HSE12s gives TiCr6P4 [P-6m2] a density of states within about 0.4 eV of the Fermi level of 0.484 states/eV per atom. BEEF-vdW gives the (110) AuSb surface [Fm-3m] (d_slab = 6.0 Å) a surface energy of 0.52 J/m2. HSE12s predicts that a (101) film of FePt4Pd (about 11 Å thick, with Ni for the outermost Pt) has a calculated band gap of 0.00 eV. PBEsol predicts that the (010) LiSbS surface [P21/m] (d_slab = 15.2 Å) (remark: doubtful: the cells may differ in a second way, such as a distortion that only some of them made, so their differences needn't come from the stated change) has a surface energy of 0.47 J/m2.